DFT results

Crystal & Space group & Case & Functional & Density of states within about 0.4 eV of the Fermi level [states/eV per atom] \\
\hline
Hf₃NbAl₂C₂ & P3m1, #156 & - & rev-vdW-DF2 & 0.343 \\
MgRhPdGa & F4̄3m, #216 & V_Pd (q = 0) center, 32-site supercell & DFT (r2SCAN) & 0.344 \\
ZrMoN₂ & R3̄, #148 & - & DFT-PBEsol & 0.311 \\
HfZrTi₂Si₈ & Pmm2, #25 & - & r²SCAN+SOC & 0.255 \\